Computed values

Compound & Functional & Remark & Result \\
\hline
gas-phase dissociative ionization e⁻ + MoOCl(NEt2) → MoOCl⁺ + NEt2 + 2 e⁻ & r²SCAN-D4//ωB97X-D3(BJ) & not checked against measurements; a ground state's spin is unsure & thermochemical threshold at 0 K 11.64 eV \\
interstitial H in amorphous In-Ga-Zn-O with an In:Ga:Zn atomic ratio of 2:3:1 & HSE06 & a learned potential made the glass; not checked against measurements; the RPA puts such levels lower in energy & sample-to-sample standard deviation of the transition level ε(+1/-1) between the lowest-energy sites of the respective charge states, with only the hydride counted at q = -1 0.09 eV \\